First-principles data

FeRhPt$_2$ (P4/mmm) was studied in DFT (r2SCAN), where its ε$_1$ at 633 nm equals -10 and its imaginary permittivity ε″ at 633 nm equals 38.
Sc$_7$Au$_2$Te$_2$ (Imm2) was studied in DFT (r2SCAN), where its ε$_1$ at 633 nm equals -0.04 and its imaginary permittivity ε″ at 633 nm equals 13.
TaCoGa (P$\bar{6}$m2) was studied in DFT (r2SCAN), where its ε$_1$ at 633 nm equals 12 and its imaginary permittivity ε″ at 633 nm equals 24.
MoPd (Pmma) was studied in DFT (r2SCAN), where its ε$_1$ at 633 nm equals 0.22 and its imaginary permittivity ε″ at 633 nm equals 33.
BaW$_{16}$O$_{42}$(P$_2$O$_7$)$_2$ (C2/m) was studied in r2SCAN+U, where its ε$_1$ at 633 nm equals 0.90 and its imaginary permittivity ε″ at 633 nm equals 0.24.
Pd$_5$Pt$_4$Ga$_4$ (I4/m) was studied in DFT (r2SCAN), where its ε$_1$ at 633 nm equals -6.3 and its imaginary permittivity ε″ at 633 nm equals 18.
Mg$_2$Rh$_3$Ge (Cmmm) was studied in DFT (r2SCAN), where its ε$_1$ at 633 nm equals -0.67 and its imaginary permittivity ε″ at 633 nm equals 18.
Within DFT (r2SCAN), Sc$_2$MgAg (P4/mmm) is found to have an ε$_1$ at 633 nm of -3.1 and an imaginary permittivity ε″ at 633 nm of 13.